DFT results

At the r²SCAN level, an O atom (neighbours Ga at 1.88 Å (which has 4 O), Zn at 1.98 Å (4 O), In at 2.24 Å (7 O); 2.75 Å from the defect) at an O vacancy (charge +1; the missing O was bonded to 1 In, 2 Ga and 1 Zn; nearest metals Ga at 1.8 Å, Ga at 1.9 Å, In at 2.7 Å, Zn at 2.9 Å and Zn at 3.7 Å) in underdense amorphous InGaZnO4 of density 5.24 g/cm³ (remark: not checked against measurements; a learned potential made the glass; this form is never the stable one in HSE06) shows a contact hyperfine parameter for O-17 of -29.1 MHz, a ¹⁷O hyperfine coupling A_xx (smallest-magnitude principal value) of -16.9 MHz, a ¹⁷O HFC tensor principal value of intermediate magnitude of -17.4 MHz and a largest-magnitude principal component of the oxygen-17 hyperfine interaction of -53.1 MHz.